| formula | symmetry | case | method | ionization energy [eV] |
|---|---|---|---|---|
| M-type GdTaO4 | #15 | (010) slab, 11.0 Å thick film | HSE06 | 8.05 |